First-principles data

Q: What does optB88-vdW give for a (100) film of KAuBr3 (≈11-Å-thick layer with the outermost Br substituted by I, indices in the ordered crystal's lattice basis)?
A: The ionization energy is 5.5 eV.

Task: estimate the r2SCAN result for CrFe2Ni5 (I4/mmm) (remark: doubtful: it relaxed to a cell whose proportions differ from the given one's by over 8%).
Answer: C13 161.0 GPa, C33 242.2 GPa, C44 127.9 GPa, maximum spin magnetic moment on a single atom 3.204 μ_B, VRH Poisson's ratio 0.300 and speed of sound (longitudinal, polycrystalline) 5.858 km s⁻¹

Q: What does LDA give for an As_P center in Cd3PCl3 (Pm) (site fraction 1/4) (remark: doubtful: it includes the strain energy of another functional's geometry)?
A: The ΔE_sub is 0.1 eV.

Task: estimate the PBEsol result for a Si_C[0] center in Ti4GaSiC2 (P-6m2) (32 atoms per supercell).
Answer: D(E) averaged from about 0.4 eV below to about 0.4 eV above E_F 0.390 states/eV per atom

Task: estimate the rVV10 result for a Te_Se[0] center (site 1 of 3) in W2Se3Te (P-6m2) (supercell size: 36 atoms, reference: pure elements).
Answer: defect formation energy 0.8 eV

Task: estimate the LDA result for a neutral Sc vacancy in L12 ScAl3 (Pm-3m) (32-atom cell, Sc-rich).
Answer: defect formation energy 2.6 eV

Task: estimate the r²SCAN+rVV10 result for CaLaCo4P4 (P4/mmm).
Answer: D(E) averaged from about 0.4 eV below to about 0.4 eV above E_F 0.517 states/eV per atom, spin polarization near E_F 15.48 % and maximum spin magnetic moment on a single atom 0.755 μ_B

Task: estimate the r2SCAN result for TiNbZn2 (P4/mmm).
Answer: a-axis lattice constant 3.980 angstrom and cell parameter along the c axis 3.905 angstrom

Q: What does mBEEF give for the (010) face of Na2ZrSe3 (C2/m) (slab thickness = 17.9 Å) (remark: doubtful: it includes the strain energy of another functional's geometry)?
A: The surface formation energy is 0.7 J/m^2.

Q: What does vdW-DF2 give for the (11-20) face of CuGeAsSe (R3m) (slab thickness = 7.9 Å)?
A: The ionization energy is 5.1 eV.

Q: What does r2SCAN give for AgTl2CrCl6 (C2/m) (remark: doubtful: it includes the strain energy of another functional's geometry)?
A: The formation energy from the elements is -1.2 eV per atom.

Q: What does vdW-DF2 give for the (11-20) surface of La3Pd2Ag (R-3c) (7.7 Å film) (remark: doubtful: the cells may differ in a second way, such as a distortion that only some of them made, so their differences needn't come from the stated change)?
A: The D(E) averaged from about 0.2 eV below to about 0.2 eV above E_F is 1.125 states/eV per atom.

Task: estimate the PBEsol result for the (001) face of ScFe4P2 (P42/mnm) (slab thickness = 3.5 Å).
Answer: ⟨d_NN⟩ 2.361 angstrom, film thickness (nucleus to nucleus) 2.061 angstrom and shortest interatomic distance 2.310 angstrom

Task: estimate the r2SCAN result for La4Zn8InGa3 (Fmm2).
Answer: average bond length from Ga to its 4 closest atoms 2.674 angstrom

Q: What does r2SCAN give for a V_Pd[0] center in YPd4Sb2 (P42/mnm) (supercell size: 28 atoms, reference: pure elements)?
A: The defect formation energy is 1.0 eV.

Q: What does SevenNet-l3i5 (machine-learned potential) give for the (001) face of KAlS2 (C2/c) (slab thickness = 10.1 Å)?
A: The surface formation energy is 0.5 J/m^2.